Computed values

[r²SCAN] SrMg2PtIn in I4mm, (100) surface, 6.6 Å film: work function = 3.3 eV
[HSE06] Zr2TaGe2 in P4/mbm, (100) surface, 3.5 Å film: work function = 4.0 eV
[r²SCAN] Pt₂AuZn₃ intermetallic in P4/mmm, (110) facet, 6.0 Å thick layer: work function = 4.8 eV
[PBEsol] scandium palladium aluminum silicide Sc₃PdAl₃Si₂ in P6̄2m, (101̄0) facet, 5.7 Å thick layer: work function = 3.6 eV
[rMS-RPBEl] scandium bismuth selenide Sc₆BiSe₃ in P2₁/m, (100) facet, 10.0 Å thick layer: work function = 2.8 eV
[BEEF-vdW] ZrTi₅ intermetallic in P6̄2m, (101̄0) facet, 13.3 Å thick layer: work function = 3.4 eV
[AM05] Ti4Ta2C5 in C2/m, (110) surface, 4.4 Å film: work function = 2.5 eV
[r²SCAN] TaNb₈ intermetallic, (100) thin film, ≈10 Å thick, Nb → Hf substitution at the outermost Nb sites: work function = 3.4 eV
[LDA] U₂AsN₂ (112̄0) surface in P3̄m1, 5.7 Å thick layer: work function = 3.2 eV
[r²SCAN] CrIr₃ intermetallic in P6₃/mmc, (0001) facet, 4.3 Å thick layer: work function = 4.9 eV
[PBEsol] Pt5In in Cmmm, (010) surface, 6.0 Å film: work function = 5.6 eV
[LDA] Co5Te6 in R-3, (10-11) surface, 16.2 Å film: work function = 4.7 eV
[r²SCAN+SOC] NbSiSb in P4/nmm, (100) surface, 7.3 Å film: work function = 4.3 eV
[r²SCAN] titanium rhodium silicide TiRhSi in Pnma, (100) facet, 9.3 Å thick layer: work function = 3.4 eV
[PBEsol] Fe3Ga2 in R-3m, (10-11) surface, 12.5 Å film: work function = 4.4 eV
[r²SCAN] zirconium rhodium arsenide ZrRhAs in P6̄2m, (101̄0) facet, 5.7 Å thick layer (remark: doubtful: the cells may differ in a second way, such as a distortion that only some of them made, so their differences needn't come from the stated change): work function = 3.7 eV
[r²SCAN] MgLaY in I4mm, (100) surface, 7.5 Å film: work function = 2.9 eV
[HSE06] scandium cobalt silicide Sc₂CoSi₂ in P4/mbm, (100) facet, 6.1 Å thick layer: work function = 3.3 eV
[PBEsol] Ta₄W₃Mo₄ intermetallic in C2/m, (110) facet, 4.4 Å thick layer: work function = 4.5 eV
[HSE12s] CoPtCuAl₅ intermetallic in P4mm, (110) facet, 4.0 Å thick layer (remark: doubtful): work function = 4.4 eV
[HSE06] Nb2WSi2 in P4/mbm, (101) surface, 9.3 Å film: work function = 4.0 eV
[BEEF-vdW] PtAu₃ intermetallic in I4/mmm, (100) facet, 10.3 Å thick layer: work function = 5.5 eV
[PBEsol] NpO2 in Fm-3m, (110) surface, 3.8 Å film (remark: doubtful): work function = 3.2 eV
[HSE06] NbGa intermetallic in I4₁/amd, (001) facet, 14.8 Å thick layer: work function = 4.0 eV
[optB88-vdW] Sc₂MnRh₃ intermetallic in Cmmm, (010) facet, 19.7 Å thick layer: work function = 3.7 eV
[PBEsol] NiCu₃Al₃ intermetallic in R3m, (112̄0) facet, 5.4 Å thick layer: work function = 4.2 eV
[HSE06] titanium niobium germanide Ti₂NbGe₆, (001) thin film, approximately 14 Å in thickness, {0001}-oriented with respect to the parent hexagonal axes: work function = 4.1 eV
[optB88-vdW] Rh₅Ni intermetallic, (110) thin film, around 8 Å thick, {100} surface in the parent cubic setting, substitutional Pt on the outermost Ni sites: work function = 5.3 eV
[LDA] Ti3Al in Pmmn, (001) surface, 10.1 Å film: work function = 3.7 eV
[PBEsol] Mg4Rh2Ag3 in P-3m1, (10-10) surface, 7.7 Å film: work function = 4.0 eV
[vdW-DF2] V₅Mo₂ intermetallic in C2/m, (100) facet, 13.4 Å thick layer: work function = 4.2 eV
[SOGGA] HfAuIn in I4/mmm, (110) surface, 7.2 Å film: work function = 4.2 eV